{"compound": "YTi2N3", "space_group": "P-3m1", "method": "PBEsol", "C33 [GPa]": 459.9, "C44 [GPa]": 187.7, "Poisson's ratio (Voigt–Reuss–Hill average)": 0.228, "polycrystalline longitudinal sound velocity [km s⁻¹]": 8.891, "isotropic aggregate VS [km s⁻¹]": 5.278, "ΘD (elastic) [K]": 790.0}
{"compound": "ThK2I6", "space_group": "P-31m, no. 162", "method": "rVV10", "C33 [GPa]": 17.32, "C44 [GPa]": 3.32, "Poisson's ratio (Voigt–Reuss–Hill average)": 0.339}
{"compound": "CoMnSi4", "space_group": "P4/mmm, no. 123", "method": "PBEsol", "C33 [GPa]": 434.6, "C44 [GPa]": 109.8, "maximum site-projected spin moment [μ_B]": 0.085, "Poisson's ratio (Voigt–Reuss–Hill average)": 0.266, "polycrystalline longitudinal sound velocity [km s⁻¹]": 8.044, "isotropic aggregate VS [km s⁻¹]": 4.541}
{"compound": "SnMoS2Se2", "space_group": "P-6m2, no. 187", "method": "rVV10", "remark": "doubtful: it relaxed to a cell whose proportions differ from the given one's by over 8%", "C33 [GPa]": 51.82, "C44 [GPa]": 2.11, "Poisson's ratio (Voigt–Reuss–Hill average)": 0.386}
{"compound": "Hf2TiB6", "space_group": "P6/mmm, no. 191", "method": "PBEsol", "C33 [GPa]": 469.3, "C44 [GPa]": 272.6, "Poisson's ratio (Voigt–Reuss–Hill average)": 0.132, "polycrystalline longitudinal sound velocity [km s⁻¹]": 8.082, "isotropic aggregate VS [km s⁻¹]": 5.262, "ΘD (elastic) [K]": 816.1}
{"compound": "Al3CuTi", "space_group": "P3m1, no. 156", "method": "HSE06", "C33 [GPa]": 198.2, "C44 [GPa]": 46.02, "Poisson's ratio (Voigt–Reuss–Hill average)": 0.289, "polycrystalline longitudinal sound velocity [km s⁻¹]": 6.475, "isotropic aggregate VS [km s⁻¹]": 3.526, "ΘD (elastic) [K]": 459.7}
{"compound": "TiLi2F6", "space_group": "P-31m, no. 162", "method": "PBEsol", "C33 [GPa]": 128.7, "C44 [GPa]": 42.78, "Poisson's ratio (Voigt–Reuss–Hill average)": 0.237, "polycrystalline longitudinal sound velocity [km s⁻¹]": 5.975, "isotropic aggregate VS [km s⁻¹]": 3.510, "ΘD (elastic) [K]": 534.4}
{"compound": "Zr3STe5", "space_group": "P3m1", "method": "rVV10", "C33 [GPa]": 40.77, "C44 [GPa]": 12.75, "Poisson's ratio (Voigt–Reuss–Hill average)": 0.247}